Simulation summary

formula & space group & case & theory & E$_{surf}$ [J m-2] \\
\hline
Ag3SnTe3 & R-3 & (0001) surface & r²SCAN+rVV10 & 0.4 \\